{"formula": "Al6Ge5", "sg": "R-3c", "case": "substitutional Cd on the Ge site (6-fold site), 1-in-20 replacement", "xc": "PBEsol", "calculated gap between filled and empty levels [eV]": 0.000}
{"formula": "Y6UO12", "sg": "R-3", "case": "substitutional N on the O site (4-fold site), 1-in-24 replacement", "xc": "HSE06", "calculated gap between filled and empty levels [eV]": 2.563, "net spin moment of the cell [μB]": 1, "largest spin moment on one atom [μB]": 0.694}
{"formula": "BaCaZnSb2", "sg": "Cmc2_1", "case": "substitutional Te on the Sb site (8-fold site), 1-in-12 replacement", "xc": "PBEsol+D3", "calculated gap between filled and empty levels [eV]": 0.000}
{"formula": "Cd2Hg2STe3", "sg": "R3m", "xc": "HSE12s", "calculated gap between filled and empty levels [eV]": 0.175}